DFT results

CuNi (space group Pm-3m); rSCAN (remark: doubtful: it includes the strain energy of another functional's geometry); total energy with respect to the CuPt structure type 73.10 meV/atom
L10 NiFe; DFT-LDA (remark: doubtful: it includes the strain energy of another functional's geometry); total energy with respect to the CuPt structure type -55.29 meV/atom
PtNi (space group Pm-3m); GGA-PBE (remark: doubtful: it includes the strain energy of another functional's geometry); total energy with respect to the CuPt structure type 46.31 meV/atom